Computed values

InSbSSe₂, neutral Vac_Se defect (next to 3 Sb) in a sheet, supercell of 35 atoms
functional: HSE12
remark: doubtful
ionization energy: 5.70 eV

monoclinic Sn₂SSe₃ [Cm, no. 8], free-standing 2D crystal, 2-layer stack
functional: PBEsol+D3
remark: doubtful
ionization energy: 6.00 eV

monoclinic RhSbO₄(010) [P2₁/c, no. 14], 9.2 Å thick film
functional: r2SCAN
ionization energy: 6.37 eV

orthorhombic Zn₂CdO₃ (zinc cadmium oxide) [Cmc2₁, no. 36], (110) slab, 10.1 Å thick film
functional: PBEsol+D3
ionization energy: 5.78 eV

SrZnOTe [P63mc], (11-20) surface, 6.2 Å film
functional: r2SCAN+D4
ionization energy: 4.98 eV

AgInHfS3 [Cmcm], (110) surface, 7.0 Å film
functional: r2SCAN
ionization energy: 5.24 eV

WMoS3Se, neutral S vacancy (site 3 of 3) in a sheet, 36-atom cell
functional: PBEsol
remark: doubtful
ionization energy: 5.86 eV

tetragonal Ba₂SrFeO₆ (barium strontium iron oxide) [I4/m, no. 87], (100) slab, 5.9 Å thick film
functional: PBEsol
ionization energy: 3.96 eV